Calculated properties

Calculations on osmium monosilicide in Pm-3m, no. 221 with r²SCAN yield a spin polarisation of the current, negative for the minority spin of 0.00 %, a lowest plasma frequency of any direction of 6.18 eV, a highest plasma frequency of any direction of 6.18 eV, a resistivity times mean free path of 16.3 10⁻¹⁶ Ω m², a resistivity times mean free path, along the best axis of 16.3 10⁻¹⁶ Ω m² and a resistivity times mean free path, along the worst axis of 16.3 10⁻¹⁶ Ω m².
With r²SCAN, we obtain for AuCd-type IrMo a spin polarisation of the current, negative for the minority spin of 0.00 %, a lowest plasma frequency of any direction of 6.56 eV, a highest plasma frequency of any direction of 7.34 eV, a resistivity times mean free path of 7.0 10⁻¹⁶ Ω m², a resistivity times mean free path, along the best axis of 5.9 10⁻¹⁶ Ω m² and a resistivity times mean free path, along the worst axis of 8.2 10⁻¹⁶ Ω m².
With r²SCAN, we obtain for NbReSi in P-62m, no. 189 a spin polarisation of the current, negative for the minority spin of 0.00 %, a lowest plasma frequency of any direction of 2.13 eV, a highest plasma frequency of any direction of 3.79 eV, a resistivity times mean free path of 18.5 10⁻¹⁶ Ω m², a resistivity times mean free path, along the best axis of 11.3 10⁻¹⁶ Ω m² and a resistivity times mean free path, along the worst axis of 27.1 10⁻¹⁶ Ω m².
Calculations on SrRh2 in Fd-3m with r²SCAN yield a spin polarisation of the current, negative for the minority spin of 38 %, a lowest plasma frequency of any direction of 4.38 eV, a highest plasma frequency of any direction of 4.38 eV, a resistivity times mean free path of 13.3 10⁻¹⁶ Ω m², a resistivity times mean free path, along the best axis of 13.3 10⁻¹⁶ Ω m² and a resistivity times mean free path, along the worst axis of 13.3 10⁻¹⁶ Ω m².
With r²SCAN, we obtain for InO in Pm-3m a spin polarisation of the current, negative for the minority spin of 0.00 %, a lowest plasma frequency of any direction of 5.99 eV, a highest plasma frequency of any direction of 5.99 eV, a resistivity times mean free path of 7.3 10⁻¹⁶ Ω m², a resistivity times mean free path, along the best axis of 7.3 10⁻¹⁶ Ω m² and a resistivity times mean free path, along the worst axis of 7.3 10⁻¹⁶ Ω m².
Calculations on AlSi2Zr2 in P4/mbm, no. 127 with r²SCAN yield a spin polarisation of the current, negative for the minority spin of 0.00 %, a lowest plasma frequency of any direction of 3.28 eV, a highest plasma frequency of any direction of 4.00 eV, a resistivity times mean free path of 14.4 10⁻¹⁶ Ω m², a resistivity times mean free path, along the best axis of 12.8 10⁻¹⁶ Ω m² and a resistivity times mean free path, along the worst axis of 19.4 10⁻¹⁶ Ω m².
With r²SCAN, we obtain for Se4Zr3 in Cmmm, no. 65 a spin polarisation of the current, negative for the minority spin of 0.00 %, a lowest plasma frequency of any direction of 3.77 eV, a highest plasma frequency of any direction of 5.20 eV, a resistivity times mean free path of 15.7 10⁻¹⁶ Ω m², a resistivity times mean free path, along the best axis of 11.7 10⁻¹⁶ Ω m² and a resistivity times mean free path, along the worst axis of 19.3 10⁻¹⁶ Ω m².